Simulation summary

[r2SCAN] Ba2AgIn3Ga4 [P-4m2]: plasma frequency = 3.93 eV, rms Fermi velocity = 6.56 ×10⁵ m/s, resistivity times mean free path = 22.2 ×10⁻¹⁶ Ω m², lowest plasma frequency = 3.02 eV, highest plasma frequency = 4.32 eV, resistivity times mean free path along best axis = 18.2 ×10⁻¹⁶ Ω m²
[r2SCAN+U] TiNbO4 [C2/m]: electron mass (along b) = 0.99 m_e, electron mass (at 6° from a) = 3.9 m_e, electron mass (at 6° from the normal to the ab plane) = 4.8 m_e
[r2SCAN] Ba4IrAu [I4/mcm], 193Ir Mössbauer spectrum: isomer shift against Ir metal (Ir) = 2.37 mm/s
[r2SCAN+rVV10] Cs3CeDy3Se8 [R-3m]: nearest neighbours (Ce–Se) = 2.87 Å, nearest neighbours (Dy–Se) = 2.87 Å, nearest neighbours (Cs–Se) = 3.58 Å